ZnTe (zinc telluride) (I$\bar{4}$m2, no. 119), neutral Zn antisite on the Te site, biaxially strained by -1% in the (001) plane, cell of 32 atoms; LDA; calculated widest DOS gap near the Fermi level E$_F$ 0.789 eV; calculated ε(lowest unoccupied) − ε(highest occupied) 0.789 eV [experimental value: undoped ZnTe (F-43m): band gap 2.3 eV (300 K)]